With WC, we obtain for Mg$_6$Pd$_2$Cu in P-3m1 a calculated energy gap of 0.00 eV.

With PBEsol, we obtain for Ga2Al3Sb5 in I-4m2 a V/N of 28.9 Å3/atom.

With DD-r²SCANH, we obtain for wurtzite BeSe in P6$_3$mc (+3% biaxial strain in the (11-20) plane, other dimensions held) a calculated energy gap of 4.57 eV. In the lab, unstrained BeSe (adamantine, F-43m) shows a band gap of 4.3 eV (300 K).

With LAK, we obtain for L12 Mn$_3$Ge in Pm-3m (+1.2% uniaxial strain along [001]) a net magnetization of 2.94 μB/atom. Measurements on unstrained Mn3Ge (D0_22, I4/mmm) find a saturation moment per atom of 0.23 μB (298 K, composition Mn3.4Ge).

With r²SCAN+rVV10, we obtain for WMoTiC$_3$ in P-6 a ΔE$_f$ of -0.17 eV/atom.

Calculations on Ga$_4$Al$_2$BP$_7$ in R3m with PBEsol yield an elastic stiffness constant C$_{13}$ of 46.74 GPa, an elastic stiffness constant C$_{33}$ of 196.0 GPa, an elastic stiffness constant C$_{44}$ of 47.39 GPa, a ν$_H$ of 0.258, a H$_V$ (empirical estimate) of 7.943 GPa and a longitudinal wave velocity of the polycrystalline aggregate of 6.785 km/s.

Calculations on KCd$_2$InSe$_4$ in I-42m (+3% biaxial strain in the (001) plane) with r2SCAN yield a V/N of 30.0 Å3/atom.

Calculations on LaScIn$_2$O$_6$ in R-3 with SevenNet-l3i5 (machine-learned potential) yield a V/N of 15.5 Å3/atom.

Calculations on BaAg2GeSi in Fmm2 with HSE12s yield a density of states N(E) averaged over approximately E$_F$ ± 0.4 eV of 0.327 states/eV per atom.

Calculations on HgP2 in Pna21 with PBEsol yield a directionally averaged hole effective mass (harmonic mean) of 0.422 m_e, a Voigt–Reuss–Hill shear modulus of 32.50 GPa, an E$_{Hill}$ of 83.73 GPa, a ν$_H$ of 0.288 and a longitudinal wave velocity of the polycrystalline aggregate of 4.116 km/s.

Calculations on Au$_2$Ga$_2$SSe$_3$ in C2 with r2SCAN yield a ΔE$_f$ of -0.43 eV/atom.

Calculations on AgIr$_7$ in P4/mmm (-1.5% biaxial strain in the (110) plane) with PBEsol yield a V/N of 14.1 Å3/atom.